Computed values

Crystal & Symmetry & Case & Functional & Remark & Result \\
\hline
CsCoS₂ & Cmce, #64 & - & r2SCAN & - & net magnetic moment μ 0.0 μB/atom \\
TiMnSb2 & P-3m1 & - & PBE & - & bulk modulus 70 GPa \\
PbAu2SeS & P41 & - & r2SCAN+rVV10 & - & formation energy per atom -0.3 eV atom⁻¹ \\
NdCrOS & R-3m & - & r2SCANh & 4f moments left out & net magnetic moment μ 0.0 μB/atom \\
LaZn3 & Cmcm & - & PBE & - & rigidity modulus 20.7 GPa; elastic modulus (E) 56 GPa \\
SnMoF₅ & C2/c, #15 & - & r2SCAN+U & - & density 4.83 g cm⁻³; decomposition energy ΔEd (compound minus competing phases) 23 meV/atom \\
NaCuV₂O₆ & C2/c, #15 & - & the RPA on the volume (on PBEsol's orbitals) & - & RPA equilibrium volume 12.99 Å^3/atom \\
CsFe2F7 & Pmc21 & transition: Néel & r2SCAN linear response, mean field & - & mean-field Néel temperature T_N from linear-response theory 572 K \\